DFT results

rhombohedral ordered Ga₀.₂Al₀.₈As (112̄0) surface (R3m), 4.1 Å film; PBE; electron affinity (EA) 3.7 eV